DFT-r2SCAN gives the lanthanum beryllium germanide LaBeGe₂ (Cmcm, #63) an ε_2^inter(3 eV) of 16 and an ε_2^inter(5 eV) of 9.6.

DFT-r2SCAN gives Ba3Rh4Zn2 (C2/m) an ε_2^inter(0.5 eV) of 47, an ε_2^inter(0.75 eV) of 27, an ε_2^inter(1 eV) of 23, an ε_2^inter(1.25 eV) of 27, an ε_2^inter(1.5 eV) of 25 and an ε_2^inter(2 eV) of 17.

DFT-r2SCAN gives the yttrium iridium phosphide Y₂Ir₁₂P₇ (P3̄, #147) an ε_2^inter(3 eV) of 19 and an ε_2^inter(5 eV) of 11.

DFT-r2SCAN predicts that the lutetium lead hydride LuPbH (P6̄m2, #187) has an ε_2^inter(0.5 eV) of 0.00, an ε_2^inter(0.75 eV) of 0.00, an ε_2^inter(1 eV) of 0.03, an ε_2^inter(1.25 eV) of 2.5, an ε_2^inter(1.5 eV) of 9.4 and an ε_2^inter(2 eV) of 18.

DFT-r2SCAN predicts that the manganese iron silicide Mn₂FeSi (Pmmm, #47) has an ε_2^inter(0.5 eV) of 34, an ε_2^inter(0.75 eV) of 50, an ε_2^inter(1 eV) of 41, an ε_2^inter(1.25 eV) of 41, an ε_2^inter(1.5 eV) of 33 and an ε_2^inter(2 eV) of 26.

DFT-r2SCAN gives YPtGa₄ intermetallic (Cmcm, #63) an ε_2^inter(0.5 eV) of 58, an ε_2^inter(0.75 eV) of 48, an ε_2^inter(1 eV) of 40, an ε_2^inter(1.25 eV) of 31, an ε_2^inter(1.5 eV) of 32 and an ε_2^inter(2 eV) of 27.

DFT-r2SCAN predicts that the scandium palladium germanide Sc₆PdGe₂ (P6̄2m, #189) has an ε_2^inter(3 eV) of 11 and an ε_2^inter(5 eV) of 8.2.

DFT-r2SCAN gives the scandium telluride ScTe (P6₃/mmc, #194) an ε_2^inter(3 eV) of 4.4 and an ε_2^inter(5 eV) of 8.0.

DFT-r2SCAN gives Fe₄Pt₅Au intermetallic (P4/mmm, #123) an ε_2^inter(0.5 eV) of 44, an ε_2^inter(0.75 eV) of 29, an ε_2^inter(1 eV) of 20, an ε_2^inter(1.25 eV) of 21, an ε_2^inter(1.5 eV) of 25 and an ε_2^inter(2 eV) of 26.

DFT-r2SCAN predicts that ordered MoAs₁.₅P₀.₅ (Cm, #8) has an ε_2^inter(0.5 eV) of 18, an ε_2^inter(0.75 eV) of 25, an ε_2^inter(1 eV) of 19, an ε_2^inter(1.25 eV) of 13, an ε_2^inter(1.5 eV) of 11 and an ε_2^inter(2 eV) of 16.

DFT-r2SCAN gives Rh₆IrGa intermetallic (P4/mmm, #123) an ε_2^inter(3 eV) of 19 and an ε_2^inter(5 eV) of 5.8.

DFT-r2SCAN gives MnFeRuSi (F-43m) an ε_2^inter(3 eV) of 25 and an ε_2^inter(5 eV) of 8.8.

DFT-r2SCAN gives Sc3MgO (Pmmm) an ε_2^inter(3 eV) of 7.1 and an ε_2^inter(5 eV) of 5.5.

DFT-r2SCAN gives ordered SrAu₂Sn₀.₅Ge₁.₅ (P4̄m2, #115) an ε_2^inter(0.5 eV) of 84, an ε_2^inter(0.75 eV) of 39, an ε_2^inter(1 eV) of 21, an ε_2^inter(1.25 eV) of 19, an ε_2^inter(1.5 eV) of 14 and an ε_2^inter(2 eV) of 10.

DFT-r2SCAN gives YRuGa₂ intermetallic (P2₁/m, #11) an ε_2^inter(3 eV) of 12 and an ε_2^inter(5 eV) of 8.9.

DFT-r2SCAN gives TiVRu₂ intermetallic (P4/mmm, #123) an ε_2^inter(0.5 eV) of 40, an ε_2^inter(0.75 eV) of 34, an ε_2^inter(1 eV) of 28, an ε_2^inter(1.25 eV) of 23, an ε_2^inter(1.5 eV) of 28 and an ε_2^inter(2 eV) of 40.

DFT-r2SCAN predicts that V₈Ga intermetallic (Fmmm, #69) has an ε_2^inter(0.5 eV) of 106, an ε_2^inter(0.75 eV) of 69, an ε_2^inter(1 eV) of 50, an ε_2^inter(1.25 eV) of 40, an ε_2^inter(1.5 eV) of 33 and an ε_2^inter(2 eV) of 24.

r²SCAN+rVV10 gives the thallium platinum iodide Tl₂PtI₅ (Fmmm, #69) an ε_2^inter(0.5 eV) of 0.01, an ε_2^inter(0.75 eV) of 0.06, an ε_2^inter(1 eV) of 0.34, an ε_2^inter(1.25 eV) of 0.73, an ε_2^inter(1.5 eV) of 1.1 and an ε_2^inter(2 eV) of 3.2.

DFT-r2SCAN gives Ba₂Ag₃Ga₅ intermetallic (P4̄m2, #115) an ε_2^inter(0.5 eV) of 60, an ε_2^inter(0.75 eV) of 35, an ε_2^inter(1 eV) of 34, an ε_2^inter(1.25 eV) of 25, an ε_2^inter(1.5 eV) of 30 and an ε_2^inter(2 eV) of 16.

DFT-r2SCAN gives the titanium niobium tin nitride Ti₂NbSnN (Cmcm, #63) an ε_2^inter(3 eV) of 15 and an ε_2^inter(5 eV) of 11.

DFT-r2SCAN predicts that the yttrium copper silicide Y₂CuSi₃ (Imm2, #44) has an ε_2^inter(3 eV) of 14 and an ε_2^inter(5 eV) of 11.

DFT-r2SCAN predicts that Y₃Zr₇Ir₄ intermetallic (C2/m, #12) has an ε_2^inter(3 eV) of 15 and an ε_2^inter(5 eV) of 11.

DFT-r2SCAN predicts that the scandium ruthenium boride Sc₂RuB₆ (Pbam, #55) has an ε_2^inter(0.5 eV) of 21, an ε_2^inter(0.75 eV) of 17, an ε_2^inter(1 eV) of 15, an ε_2^inter(1.25 eV) of 17, an ε_2^inter(1.5 eV) of 17 and an ε_2^inter(2 eV) of 19.

DFT-r2SCAN predicts that PdPt3Ag2 (P-3m1) has an ε_2^inter(0.5 eV) of 78, an ε_2^inter(0.75 eV) of 61, an ε_2^inter(1 eV) of 35, an ε_2^inter(1.25 eV) of 28, an ε_2^inter(1.5 eV) of 24 and an ε_2^inter(2 eV) of 16.

DFT-r2SCAN gives Pt₁₂AgSn₃ intermetallic (P4/mmm, #123) an ε_2^inter(0.5 eV) of 37, an ε_2^inter(0.75 eV) of 35, an ε_2^inter(1 eV) of 34, an ε_2^inter(1.25 eV) of 43, an ε_2^inter(1.5 eV) of 49 and an ε_2^inter(2 eV) of 32.

r²SCAN+rVV10 predicts that the cesium indium bromide Cs₃In₂Br₇ (I4/mmm, #139) has an ε_2^inter(0.5 eV) of 0.79, an ε_2^inter(0.75 eV) of 7.6, an ε_2^inter(1 eV) of 0.02, an ε_2^inter(1.25 eV) of 0.00, an ε_2^inter(1.5 eV) of 0.00 and an ε_2^inter(2 eV) of 0.00.

DFT-r2SCAN predicts that Sc₅ZrIn₄ intermetallic (P4/mmm, #123) has an ε_2^inter(3 eV) of 14 and an ε_2^inter(5 eV) of 9.3.

DFT-r2SCAN gives Nb2V3Si (P63/mmc) an ε_2^inter(3 eV) of 19 and an ε_2^inter(5 eV) of 12.

DFT-r2SCAN gives TiRhPdZn (I-4m2) an ε_2^inter(0.5 eV) of 22, an ε_2^inter(0.75 eV) of 31, an ε_2^inter(1 eV) of 31, an ε_2^inter(1.25 eV) of 25, an ε_2^inter(1.5 eV) of 27 and an ε_2^inter(2 eV) of 24.

DFT-r2SCAN gives Y₃Mg₃Pt₂Au intermetallic (P6̄2m, #189) an ε_2^inter(0.5 eV) of 78, an ε_2^inter(0.75 eV) of 52, an ε_2^inter(1 eV) of 40, an ε_2^inter(1.25 eV) of 26, an ε_2^inter(1.5 eV) of 14 and an ε_2^inter(2 eV) of 20.

DFT-r2SCAN gives the strontium zirconium palladium antimonide Sr₂ZrPd₃Sb₄ (P4̄m2, #115) an ε_2^inter(3 eV) of 11 and an ε_2^inter(5 eV) of 8.6.

DFT-r2SCAN gives the europium rhodium aluminum silicide EuRhAl₄Si₂ (P4/mmm, #123) an ε_2^inter(0.5 eV) of 50, an ε_2^inter(0.75 eV) of 36, an ε_2^inter(1 eV) of 29, an ε_2^inter(1.25 eV) of 26, an ε_2^inter(1.5 eV) of 24 and an ε_2^inter(2 eV) of 21.